First-principles data

compound	case	method	remark	out-of-plane IR intensity per cell [km/mol]
α-cristobalite SiO₂(101) with a single-silanol density of 4.9 nm⁻²	band of the Si-O stretch of O bonded to Ru and Si (one mode per cell) at the reacting site before the step O-Ru(C5H5)* + H2O + H2O → O-Ru(OH)* + CpH + H2O (earlier: RuCp2 binds at O-H and loses Cp as CpH), 1.6 nm² cell	r²SCAN+rVV10	not checked against measurements	260